{"compound": "clean Ru(0001)", "system": "band of the antisymmetric Ti-Cl stretch of Cl bonded to Ru and Ti (one mode per cell) at the reacting site before the step TiCl3* → TiCl2* + Cl* (earlier: TiCl4 dissociates at its bond to Cl), 1.0 nm² cell", "method": "rev-vdW-DF2", "remark": "such values missed their lab check in r2SCAN+rVV10", "wave number (harmonic) [cm⁻¹]": 340}
{"compound": "cubic diamond (carbon)", "system": "complex formed by a native carbon interstitial and a substitutional germanium atom (C_i–Ge_C), charge -1, spin 1/2, about Cs symmetry, nucleus: C with 3 C at 1.33 to 1.40 Å, part of the defect and with the most spin", "method": "hybrid DFT (HSE06)", "A_iso(¹³C) [MHz]": 79.1, "dipolar ¹³C hyperfine coupling constant T (A∥ = a_iso + 2T) [MHz]": 78.2, "∫(ρ↑ − ρ↓) dV over the atom's Voronoi cell [electrons]": 0.659, "s-orbital spin population in the atom's PAW sphere [electrons]": 0.025, "p-projected spin magnetization within the atom's PAW sphere [electrons]": 0.422}
{"compound": "α-cristobalite SiO2(101) with 4.9 single silanols per nm²", "system": "reaction O-WF5* + H2Se → O-WF4(SeH)* + HF (co-reactant's ligand exchange; following O-H* + WF6 → O-WF5* + HF; the grafted W is bonded to one O of the surface), 1.63 nm² cell", "method": "r²SCAN+rVV10", "computed pre-reaction bandgap of the thin slab with surface states included [eV]": 3.35, "computed thin-slab band gap including surface states at the transition state [eV]": 2.52, "computed thin-slab band gap with surface states for the product surface after any gaseous product has desorbed [eV]": 2.19}
{"compound": "InGaZnO4 (amorphous, surface OH: 6.9 nm⁻²)", "system": "band of the Ga-O stretch of O bonded to Ga and Mo (mixed with the Mo-O stretch of O bonded to Ga and Mo; one mode per cell) at the reacting site after the step O-H* + MoO2Cl2 → O-MoO2Cl* + HCl, 1.2 nm² cell", "method": "rev-vdW-DF2", "remark": "not checked against measurements; one small patch, and a learned potential made the glass; the product may have lower forms; less sure, as it couples to atoms that were held", "IR intensity per cell with the field normal to the surface [km/mol]": 6.3}
{"compound": "adsorbate-free RuAl(110)", "system": "ordered monolayer of the alcohol C10H5F17O (R-OH → RO* + ½ H2, R = 1H,1H,2H,2H-perfluorodecyl), 3.19 molecules per nm², 2 per cell", "method": "r²SCAN+rVV10 on rev-vdW-DF2 geometries", "remark": "not checked against measurements; r2SCAN+rVV10's magnetism here may be an artefact", "reaction energy per molecule relative to the uncoated surface and gas-phase molecules (negative = favorable) [eV]": -1.88, "bare-substrate work function [eV]": 4.82}
{"compound": "crystalline InGaZnO4 (R3m) at a substitutional Sc doping level of 1.4×10²¹/cm³ (Zn-site fraction 11.1%)", "system": "crystal with Ga and Zn in separate layers, periodic array of neutral dopants, at the undoped r2SCAN lattice, no spin-orbit coupling", "method": "DFT (r2SCAN)", "remark": "not checked against measurements", "Fermi level relative to the conduction band minimum of the undoped host at the same electron concentration with a jellium background [eV]": 1.344}
{"compound": "(Ga, Li)-codoped rock-salt MgO (2 Ga and 2 Li replacing Mg, 16 formula units)", "system": "lowest arrangement found, stress-free, space group P4/mmm", "method": "HSE06 on r²SCAN+rVV10 geometries", "remark": "not checked against measurements", "computed band-gap energy [eV]": 5.9}
{"compound": "Hf0.5Zr0.5O2:Tm (Pca2₁, 6.25% cation-site substitution, 1.56% of O sites vacant for charge balance)", "system": "stress-free, one quasi-random Hf15Zr15Tm2O63 cell, uniform polarization reversal with oxygen crossing the cation planes, through Pbcm", "method": "r²SCAN+rVV10", "remark": "4f levels left out", "V‡ per cation site [Å3]": 33.05, "computed band-gap energy (at the transition state) [eV]": 3.8}
{"compound": "the aqueous oxidation of the Ge-Ge bond of GeH(GeH3)(OH)-GeH3 (a cluster model of germanium) by H2SO5", "system": "3 further explicit waters, etchant at 1 mol/L, its parts already together, multistep oxidation", "method": "ωB97M-V/SMD//B3LYP-D4", "remark": "this method missed its lab check; B3LYP-D4 and ωB97M-V disagree, so the saddle may be misplaced; probably too high, as this functional overestimates saddles with a long O-O bond; ωB97M-V's barriers for Ge and SiGe are far above those from measured etch rates", "contribution of the gas-phase electronic energy to Δ‡G at T = 25 °C [kJ mol⁻¹]": 73.9, "implicit-solvent correction to the activation free energy at 25 °C [kJ mol⁻¹]": -18.5, "vibrational zero-point term in the activation Gibbs energy at T = 25 °C [kJ mol⁻¹]": -1.8, "thermal enthalpy term in the activation free energy at 25 °C [kJ mol⁻¹]": 4.9, "entropic contribution (−TΔS‡) to the Gibbs free energy of activation at 25 °C [kJ mol⁻¹]": 45.5}
{"compound": "zinc-blende gallium arsenide", "space_group": "F-43m, #216", "system": "titanium in an interstitial position (Ti_i), charge +1, spin 3/2, about Td symmetry, nucleus: As with 4 Ga at 2.45 to 2.46 Å, 6.34 Å from the atom with the most spin, mean of 24 alike", "method": "hybrid DFT (HSE06)", "arsenic-75 quadrupolar coupling constant C_Q [MHz]": -3.30, "η": 0.83, "∫(ρ↑ − ρ↓) dV over the atom's Voronoi cell [electrons]": 0.003, "p-projected spin magnetization within the atom's PAW sphere [electrons]": 0.001}
{"compound": "the gas-phase abstraction Co(Me-amd)2 + H → Co(CH3NC(CH2)NCH3)(Me-amd) + H2", "system": "Me-amd: N,N'-dimethylacetamidinate", "method": "transition-state theory with Eckart tunneling on ωB97M-V//ωB97X-D3(BJ)", "remark": "not checked against measurements", "log10(k_∞/cm³ molecule⁻¹ s⁻¹) at 100 °C": -15.3, "log10(k_∞/cm³ molecule⁻¹ s⁻¹) at 200 °C": -14.4, "log10(k_∞/cm³ molecule⁻¹ s⁻¹) at 300 °C": -13.8, "log10(k_∞/cm³ molecule⁻¹ s⁻¹) at 400 °C": -13.2}
{"compound": "a-InZnO (In:Zn = 5:1)", "system": "In atom (bonded to 5 O at 2.10 to 2.23 Å), defect-free, quenched sample 3", "method": "HSE06 on r²SCAN geometries", "remark": "such values missed their lab check, which had only other elements; a learned potential made the glass", "C_Q(¹¹⁵In) [MHz]": 147}
{"compound": "aqueous cleavage of the Si-C bond of Si(OH)F2-CH2SiH3 (a cluster model of SiC or SiCO) by HF with H3O⁺", "system": "3 further explicit waters, etchant at 1 mol/L, its parts already together, associative path", "method": "r²SCAN-D4/SMD//B3LYP-D4", "remark": "this method missed its lab check", "G(reactant complex) − G(separated reactants) at 25 °C [kJ mol⁻¹]": 21.8, "G_rel of the Si–F bond-forming, H-transfer transition state TS1 (25 °C, zero at separated reactants) [kJ mol⁻¹]": 47.7, "G_rel of the intermediate (adduct, 25 °C, separated reactants as reference) [kJ mol⁻¹]": 34.2, "Gibbs energy of TS II relative to the separated reactants, Si–O bond formation, Si–C bond cleavage and H transfer, 25 °C [kJ mol⁻¹]": 135.0, "Gibbs free energy of the product complex relative to the separated reactants at 25 °C [kJ mol⁻¹]": -59.4}
{"compound": "BAs (F-43m) with a substitutional silicon concentration of 1.1×10²¹ cm⁻³ (3.12% of the boron sublattice)", "system": "periodic array of neutral dopants, at the undoped r2SCAN lattice, no spin-orbit coupling", "method": "LAK on r²SCAN geometries", "remark": "not checked against measurements", "Fermi energy measured from the bottom of the conduction band for rigid filling of the undoped host bands with as many electrons [eV]": 0.292, "rigid-band DOS at E_F of the host at the same n-type carrier concentration [per eV per cm³]": 6.6e+21}
{"compound": "a-InGaO (In:Ga = 1:2)", "system": "O atom (bonded to 1 In and 2 Ga; 3.96 Å from the defect) at interstitial H (charge -1; as a hydroxyl; nearest metals Ga at 2.5 Å, In at 2.6 Å, Ga at 2.8 Å, In at 2.9 Å and Ga at 2.9 Å)", "method": "LAK on r²SCAN geometries", "remark": "such values missed their lab check; a learned potential made the glass; metals trap two of the electrons, and in HSE06 such forms are almost never as stable as charge +1; includes a lasting rearrangement of the glass", "¹⁷O quadrupolar coupling constant C_Q [MHz]": 4.89}
{"compound": "Ga-site vacancy close to the Al2O3/In0.5Ga0.5As(001) interface (As-terminated substrate)", "system": "8.3 Å into the In0.5Ga0.5As from interface 1, the upper As-terminated (001) face of In0.5Ga0.5As against Al2O3, at a site bonded to 4 As", "method": "DFT (r2SCAN)", "remark": "one site in one model; one charge is only metastable; not converged with the cell's size; a broken-symmetry spin state; the same calculation in HSE06 missed its lab check", "ε(-1/-2) − E_VBM, In0.5Ga0.5As [eV]": -0.02}